Calculated properties

1. amorphous InGaZnO4 (cooled at 3 K/ps), In atom (with a share of the trapped electrons; neighbours O at 2.16, 2.30, 2.33 and 2.42 Å; nearest metal Zn at 2.66 Å; 3.46 Å from the defect) at interstitial H (charge -1; as a hydroxyl; nearest metals Zn at 2.3 Å, Zn at 2.6 Å, Zn at 2.6 Å, In at 2.7 Å and Zn at 2.9 Å): DFT-r2SCAN (remark: a learned potential made the glass; metals trap two of the electrons, and in HSE06 such forms are almost never as stable as charge +1; includes a lasting rearrangement of the glass) defect-induced increase in the s-electron population of the atom's sphere 0.20